Simulation summary

Calculations on a Ga atom (with a share of the trapped electrons; neighbours O at 1.89, 1.91 and 2.00 Å; nearest metal Ga at 2.54 Å; 1.4 Å from the defect) at an O vacancy (charge 0; the missing O was bonded to 3 Ga; nearest metals Ga at 1.4 Å, Ga at 1.7 Å, Ga at 2.3 Å, Ga at 3.0 Å and Ga at 3.6 Å) in amorphous Ga2O3 with r²SCAN (remark: not checked against measurements; a learned potential made the glass; with the core hole its sign may differ) yield an initial-state Ga 1s binding-energy shift (relative to its element's mean in the defect-free film) of -0.12 eV and an initial-state Ga 1s binding-energy shift (relative to the same atom without the defect) of -0.01 eV. With r²SCAN, we obtain for a Ga atom (bonded to 4 O; to 5 O without the defect; 2.15 Å from the defect) at an O vacancy with one H 2.3 Å away (charge -1; as H on metal; the missing O was bonded to 3 In and 1 Ga; the metals nearest to the vacant site are In at 1.9 Å, In at 1.9 Å, Ga at 2.1 Å, In at 2.6 Å and Ga at 3.6 Å) in amorphous InGaZnO4 (remark: not checked against measurements; a learned potential made the glass; it may ionize in a larger cell; metals trap two of the electrons, and in HSE06 such forms are almost never as stable as charge +1; without the cell's charged background, about 0.2 eV higher per unit of positive charge; with the core hole its sign may differ) an initial-state Ga 1s binding-energy shift (relative to its element's mean in the defect-free film) of 0.61 eV and an initial-state Ga 1s binding-energy shift (relative to the same atom without the defect) of 0.29 eV. With r²SCAN, we obtain for a Ga atom (bonded to 5 O; to 4 O without the defect; 3.05 Å from the defect) at an O vacancy (charge 0; the missing O was bonded to 2 In and 1 Ga; nearest metals Ga at 1.7 Å, In at 1.9 Å, In at 2.4 Å, In at 3.0 Å and Ga at 3.1 Å) in indium gallium oxide (amorphous, 2 In per 1 Ga) (remark: not checked against measurements; a learned potential made the glass; with the core hole its sign may differ) an initial-state Ga 1s binding-energy shift (relative to its element's mean in the defect-free film) of 0.24 eV and an initial-state Ga 1s binding-energy shift (relative to the same atom without the defect) of -0.16 eV. With r²SCAN, we obtain for a Ga atom (neighbours O at 1.83, 1.84 and 1.91 Å; H at 1.64 Å; nearest metal Zn at 3.16 Å; 1.64 Å from the defect) at interstitial H (charge -1; as H on metal; nearest metals Ga at 1.6 Å, Zn at 1.8 Å, Zn at 3.0 Å, Ga at 3.4 Å and Ga at 3.4 Å) in gallium zinc oxide (amorphous, 2 Ga per 1 Zn) (remark: not checked against measurements; a learned potential made the glass; usually not the lowest form at this charge; without the cell's charged background, about 0.2 eV higher per unit of positive charge; with the core hole its sign may differ) an initial-state Ga 1s binding-energy shift (relative to its element's mean in the defect-free film) of -0.22 eV and an initial-state Ga 1s binding-energy shift (relative to the same atom without the defect) of -0.24 eV. Calculations on a Ga atom (neighbours O at 1.87, 1.94, 1.95 and 1.97 Å; H at 1.74 Å; nearest metal Ga at 2.94 Å; 1.74 Å from the defect) at an O vacancy holding one H (charge +1; as H on metal; the missing O was bonded to 3 Ga; nearest metals Ga at 1.8 Å, Ga at 1.8 Å, Ga at 2.0 Å, Zn at 2.9 Å and Ga at 3.0 Å) in gallium zinc oxide (amorphous, 5 Ga per 1 Zn) with r²SCAN (remark: not checked against measurements; a learned potential made the glass; without the cell's charged background, about 0.2 eV higher per unit of positive charge; with the core hole its sign may differ) yield an initial-state Ga 1s binding-energy shift (relative to its element's mean in the defect-free film) of 0.29 eV and an initial-state Ga 1s binding-energy shift (relative to the same atom without the defect) of 0.31 eV. Calculations on a Ga atom (bonded to 5 O; 3.86 Å from the defect) at an O vacancy (charge +2; the missing O was bonded to 3 Ga; nearest metals Ga at 1.6 Å, Ga at 2.3 Å, Ga at 3.0 Å, Ga at 3.2 Å and Ga at 3.3 Å) in amorphous oxide with a metal composition of In:Ga:Zn = 1:4:1 with r²SCAN (remark: not checked against measurements; a learned potential made the glass; includes a lasting rearrangement of the glass; without the cell's charged background, about 0.2 eV higher per unit of positive charge; with the core hole its sign may differ) yield an initial-state Ga 1s binding-energy shift (relative to its element's mean in the defect-free film) of -0.10 eV and an initial-state Ga 1s binding-energy shift (relative to the same atom without the defect) of -0.05 eV. Calculations on a Ga atom (neighbours O at 1.83, 1.83, 1.85 and 1.89 Å; nearest metal Zn at 3.02 Å) in gallium zinc oxide (amorphous, 1 Ga per 2 Zn) (quenched structure 5, no defects) with r²SCAN (remark: not checked against measurements; a learned potential made the glass) yield an initial-state Ga 1s binding-energy shift (relative to its element's mean in the defect-free film) of -0.35 eV. Calculations on a Ga atom (bonded to 4 O; 3.57 Å from the defect) at an O vacancy holding one H (charge -1; as H on metal; the missing O was bonded to 2 Ga and 1 Zn; nearest metals Ga at 1.4 Å, Ga at 1.6 Å, Zn at 1.7 Å, Zn at 3.2 Å and Zn at 3.3 Å) in amorphous Ga-Zn oxide (Ga:Zn = 1:5) with r²SCAN (remark: not checked against measurements; a learned potential made the glass; it may ionize in a larger cell; metals trap two of the electrons, and in HSE06 such forms are almost never as stable as charge +1; without the cell's charged background, about 0.2 eV higher per unit of positive charge; with the core hole its sign may differ) yield an initial-state Ga 1s binding-energy shift (relative to its element's mean in the defect-free film) of 0.48 eV and an initial-state Ga 1s binding-energy shift (relative to the same atom without the defect) of -0.06 eV.